Calculated properties

crystal  space group  case  theory  remark  result
aqueous conversion of [Sr(C3H3O4)(H2O)6]⁺ (dodecahedral, singlet, ligand bound by 2 carboxyl O, protonated at carboxyl O) to [Sr(C3H3O4)(H2O)5]⁺ (pentagonal bipyramidal, singlet, ligand bound by 2 carboxyl O, protonated at carboxyl O)  -  balanced by liquid water; ligand, in any protonation state: malonate  r2SCAN-D4/SMD//B3LYP-D4 with no outer waters  not checked against measurements  change in standard Gibbs free energy at 25 °C 8.8 kJ mol⁻¹
amorphous SiO2 surface model (OH coverage = 4.1 nm⁻²)  -  band of the O-H stretch of hydrogen-bonded OH bonded to Si (the higher in wavenumber of 2 such; one mode per cell) at the reacting site after the step O-H* + O-Hf(OH)3* → (O)2Hf(OH)2* + H2O (earlier: HfCl4 binds at O-H and loses Cl as HCl, then H2O replaces the grafted group's Cl with OH, releasing HCl (three times)), cell area 1.5 nm²  r2SCAN+rVV10  such values missed their lab check in r2SCAN+rVV10; one small patch, and a learned potential made the glass; the product may have lower forms  harmonic frequency 3422 1/cm; harmonic vibrational frequency upon H-to-D isotopic substitution 2498 1/cm
Ia-3 In2O3 with 9.5×10²⁰ Ce atoms/cm³ occupying 3.12% of the In positions  -  periodic supercell, dopant charge state q = 0, site next to 6 O, undoped r2SCAN cell parameters, site point group 2, SOC not included  r²SCAN  not checked against measurements; another form is close in energy, and other methods may prefer it; dopant states pin the Fermi level, so the carrier count is an estimate  EV(doped) − EV(undoped) with the host cores aligned -0.042 eV; Bloch character retained by the valence band edge 96 %; VBM weight on Ce 0.3 %; difference in valence band edge energy between spin channels (minority minus majority) 0.000 eV; ΔEC on doping (host-core aligned) 0.098 eV; fraction of spectral weight preserved at the conduction band edge 94 %
intermediate of the gas-phase ligand exchange Rh(hfac)(CO)2 + Si2H6 → RhH(CO)2 + CF3C(O)CHC(CF3)OSiH2SiH3  -  singlet, whose only reacting bonds are the old Rh-O and the new Rh-H; hfac: hexafluoroacetylacetonate  r2SCAN-D4//ωB97X-D3(BJ)  not checked against measurements  relative enthalpy ΔH at 298 K (isolated reactants taken as zero) -17.8 kJ mol⁻¹
metallic silver (Ag)  Fm-3m  sheared along [110] on (001), cell otherwise free to relax  r²SCAN  not checked against measurements; in r2SCAN an instability sets in before the peak  engineering shear strain at peak shear stress 21 %
amorphous InGaZnO4 surface model (OH coverage = 6.9 nm⁻²)  -  band of the torsion of OH bonded to Ga (one mode per cell) at the reacting site before the step O-H* + TiCl4 → O-TiCl3* + HCl, cell area 1.2 nm²  GGA-PBEsol  such values missed their lab check in r2SCAN+rVV10; one small patch, and a learned potential made the glass  harmonic frequency 577 1/cm
V_O near the HfSiO4/Si(001) interface  -  2.7 Å into the amorphous HfSiO4 from interface 1, the upper (001) face of Si against HfSiO4, at a site bonded to 2 Hf + 1 Si, Fermi level at the VBM of Si, against O2 molecules  r²SCAN  one site in one model; includes a wider rearrangement of the stack; not converged with the cell's size; a lower structure may be missing; not checked against measurements  formation energy, charge state +2 5.57 eV
O vacancy in the vicinity of the a-HfO2/a-La2O3 interface  -  in a-La2O3 5.8 Å from interface 2, at a site bound to 4 La, Fermi energy at the a-La2O3 valence-band edge, against the isolated O2 molecule  HSE06  one site in one model; includes a wider rearrangement of the stack; not converged with the cell's size; a lower structure may be missing; not checked against measurements  formation energy, charge state +2 -0.92 eV
amorphous Al2O3 film on amorphous SiO2  -  O atom (bonded to 3 Al at 1.77 to 1.86 Å; 2.4 Å from the defect's centre; 2.9 Å into the amorphous Al2O3 from the interface) at an O vacancy (charge -2; 5.2 Å into the amorphous Al2O3 from the interface) in a stack  HSE06 ΔSCF  atoms' shifts narrowly missed their lab check; one small model of the interface  change in the same atom's O 1s binding energy on introducing the defect -0.84 eV
a regular As-As bond with added H near the interface of Al2O3 on As-terminated GaAs(001)  -  1.0 Å into the GaAs from interface 1, the upper As-terminated (001) face of GaAs against Al2O3  HSE06  one site in one model; shallow levels aren't counted; includes a wider rearrangement of the stack  q(EF = E_VBM), GaAs 1 e; equilibrium charge state with EF at the conduction band edge of GaAs -1 e
dinickel silicide (Ni2Si)  Pnma  Ta dissolved, rich limits from the elemental reference phases or the onset of spontaneous vacancy formation, neglecting secondary compound phases  RPBE on r2SCAN geometries  not checked against measurements; the whole cell distorts, so it may depend on the cell's size; this route is in doubt  equilibrium activation energy for diffusion by the interstitial mechanism, relative to its most stable site (Ni-rich limit) 4.98 eV; equilibrium activation energy for diffusion by the interstitial mechanism, relative to its most stable site (Si-rich limit) 4.78 eV
the reaction Rh(cod)(Cp)* + H* → Rh(cod)* + CpH* on Rh(100)  -  cod: 1,5-cyclooctadiene  RPBE//rev-vdW-DF2  this method puts whole depositions too far uphill  reaction energy E_rxn, non-interacting separate adsorbates -1.22 eV
a-Ga-Zn-O (cation ratio Ga:Zn = 1:2)  -  Zn atom (bonded to 3 O; to 4 O without the defect; 2.35 Å from the defect) at an O vacancy holding one H (charge +1; as H on metal; the missing O was bonded to 1 Ga and 3 Zn; nearest metals Ga at 1.8 Å, Zn at 2.0 Å, Zn at 2.3 Å, Zn at 3.1 Å and Ga at 3.4 Å)  LAK on r2SCAN geometries  such values missed their lab check; a learned potential made the glass; includes a lasting rearrangement of the glass  ⁶⁷Zn quadrupole coupling constant (C_Q) 49.6 MHz
a-In-Ga-O (cation ratio In:Ga = 1:5)  -  O atom (bonded to 3 Ga; 2.26 Å from the defect) at an O vacancy (charge +2; the missing O was bonded to 1 In and 2 Ga; nearest metals In at 1.9 Å, Ga at 2.0 Å, Ga at 2.6 Å, Ga at 2.7 Å and In at 3.3 Å)  r²SCAN  not checked against measurements; a learned potential made the glass; includes a lasting rearrangement of the glass; without the cell's charged background, about 0.2 eV higher per unit of positive charge; with the core hole its sign may differ  initial-state contribution to the O 1s binding energy shift from the average over O atoms in the defect-free film 0.15 eV; ΔEB(O 1s, initial state) with respect to the same site in the defect-free cell 0.07 eV
ordered In0.25Al0.75P  P-43m  copper replacing aluminum, alloy with an ordered atomic arrangement  r2SCAN with HSE06 band edges + a polaron self-interaction correction  this method missed its lab check on levels  zero-phonon line (ZPL) for electron capture at q = -1 0.94 eV; Franck-Condon shift dFC for capture of an electron by a center of charge -1 0.15 eV; avg. phonon energy (e⁻ capture at q = -1) 34 meV; lower bound on the Huang–Rhys factor S for electron capture in charge state -1 4.5; classical CC-diagram barrier to nonradiative electron trapping by a defect of charge -1 0.99 eV; full width at half maximum of the emission band at 300 K for electron capture at charge -1 0.22 eV
gaseous Si(OMe)2  -  name: dimethoxosilicon  binary-encounter-Bethe (BEB) theory on G0W0 levels//ωB97X-D3(BJ)  not checked against measurements  peak position of the electron-impact ionization cross section 78 eV
germanium dangling bond with two Si back-bonds and one Ge back-bond near the SiO2/Si0.5Ge0.5(001) interface, Si0.5Ge0.5 relaxed  -  0.5 Å into the Si0.5Ge0.5 from interface 2, total charge 0, reaction: Ge-H + H′2 → Ge-H′ + HH′  HSE06 + transition-state theory with a kT/h prefactor  one path at one site in one model; this method missed its lab check  decadic logarithm of the forward rate constant in 1/s, corrected for zero-point energy, at 125 °C -14.7; decadic logarithm of the forward rate constant in 1/s, corrected for zero-point energy, at 400 °C -3.2; zero-point-corrected log10 of the reverse reaction rate in s⁻¹ at 125 °C -14.7; zero-point-corrected log10 of the reverse reaction rate in s⁻¹ at 400 °C -3.2
bare Mo(110) surface  -  band of the rock of CH3 bonded to Al and Mo (the lower in wavenumber of 2 such; one mode per cell) at the reacting site after the step AlHMe2 → AlMe2* + H*, cell area 1.1 nm²  GGA-PBEsol  not checked against measurements; the product may have lower forms  infrared intensity per cell for polarization perpendicular to the surface 0.0 km/mol
Si-doped BAs (F-43m, 3.12% of B sites substituted, 1.1×10²¹ cm⁻³)  -  periodic neutral impurities, r2SCAN lattice of the undoped host, spin-orbit coupling neglected  TASK on r2SCAN geometries  not checked against measurements  EV(doped) − EV(undoped) with the host cores aligned -0.049 eV; Bloch character retained by the valence band edge 99 %; VBM weight on Si 1.1 %; ΔEC on doping (host-core aligned) -0.125 eV; fraction of spectral weight preserved at the conduction band edge 99 %; Si character of the CBM 4.1 %
cubic gallium monophosphide  -  titanium replacing gallium, net spin moment: 1 μB for charge 0, 2 μB for charge -1  HSE06  such barriers missed their lab check, and real ones can be far lower  Eb,n (classical, CC diagram, q = 0 before capture) 1.02 eV; Marcus activation energy for electron capture by the defect in charge state 0 0.95 eV
monocation [VO(C3H3O4)(C3H4O4)(OH)]⁺ in water solution  -  octahedral, singlet, ligand bound by 4 carboxyl O, protonated at carboxyl O ×3; ligand, in any protonation state: malonate  ωB97M-V/SMD//B3LYP-D4 with 12 explicit outer waters  a species often fell apart among outer waters  summed IAO partial charge of the outer waters 0.54 e
reaction ZrBr4(g) + 13/6 [AlCl3]2(g) + 13/2 H2(g) → ZrAl3(s) + 4/3 AlBr3(g) + 13 HCl(g)  -  -  r2SCAN+rVV10//rev-vdW-DF2  this method missed its lab check, putting depositions too far uphill  reaction energy without zero-point or thermal corrections 16.25 eV; ΔG at 200 °C with each gas at 1 bar 12.90 eV; ΔG at 300 °C with each gas at 1 bar 12.22 eV; ΔG at 400 °C with each gas at 1 bar 11.55 eV
Si-N bond scission by aqueous H3PO4 in SiF3-NHSiH3 (a model cluster for Si3N4)  -  without additional explicit water molecules, etchant 1 mol L⁻¹, associative route  LC-ωPBE-D3(BJ)/SMD//B3LYP-D4  this method missed its lab check; ωB97M-V's Si-N barriers are far below those from measured etch rates  activation free energy at 25 °C (largest rise from the reactants or any earlier minimum) 41.5 kJ mol⁻¹; common logarithm of the transition-state theory (TST) rate per bond per second in 1 molar etchant at 25 °C 5.5
beta-gallium sesquioxide  C2/m  calcium replacing gallium neighboring a hydrogen interstitial defect, charge +1, spin 1/2, on the Ga site with 6 O at a mean 2.00 Å, about C1 symmetry, nucleus: O with 2 Ga at 1.90 to 2.07 Å and 1 Ca at 2.31 Å, with the most spin  r2SCAN on HSE06 geometries  -  oxygen-17 quadrupole coupling constant (QCC) -11.2 MHz; atomic spin population (Voronoi partitioning) 0.709 electrons